DFT results

formula, symmetry, system, theory, remark, result
LaIrSi3, "I4mm, #107", "neutral La_{i}, 25-site supercell, all Δμ = 0 relative to the elemental phases", vdW-DF-cx, doubtful: it includes the strain energy of another functional's geometry, energy of formation 6.4 eV
columbite TiO2, -, "neutral V_{Ti}, 24-atom host supercell", GGA-PBEsol, -, net spin magnetic moment per cell 4 μ_B; largest local magnetic moment (spin contribution) 0.541 μ_B
C15 HfZn2, "Fd-3m, #227", "neutral V_{Zn}, 24-atom host supercell", GGA-PBE, doubtful, average DOS within approximately ±0.4 eV of the Fermi level 0.969 states/eV per atom
Co4Pd3, C2/m, "(100) surface, 15.6 Å film", optB86b-vdW, doubtful: it includes the strain energy of another functional's geometry, surface energy σ 2.3 J/m²
Nb5Sb4, "I4/m, #87", "(001) facet, 5.4 Å thick", GGA-PBEsol, doubtful: it includes the strain energy of another functional's geometry, surface energy σ 1.7 J/m²
PdPtGe, "Cm, #8", "As_{Ge} (next to 4 Pd and 5 Pt), 1/9 substitution", LDA, -, average DOS within approximately ±0.4 eV of the Fermi level 0.181 states/eV per atom
TaGe2, -, "slab cut parallel to the (0001) plane, ca. 9 Å thick, outermost tantalum exchanged for tungsten", GGA-PBEsol, -, work function Φ 4.6 eV
Y2Sc2AlN5, "R3m, #160", -, GGA-PBE, -, computed energy gap between occupied and unoccupied states 0.143 eV